ωB97X-D3(BJ) run on gaseous MoH(CO)5⁺, singlet, cation of: pentacarbonylhydridomolybdenum finished: largest C–Mo–H bond angle = 118 °
ωB97X-D3(BJ) run on gaseous MoH(CO)4⁺, singlet, cation of: tetracarbonylhydridomolybdenum finished: largest C–Mo–H bond angle = 113 °